Calculated properties

Crystal; Symmetry; Theory; Remark; Result
Fe; Fm3̄m, cubic; LDA; doubtful; "DOS within ~0.2 eV of EF 1.568 states/eV per atom; average Fermi velocity 3.869 10⁵ m/s"
Ti₂CTe₂; I4/mmm, tetragonal; r2SCAN+rVV10; -; DOS within ~0.2 eV of EF 0.650 states/eV per atom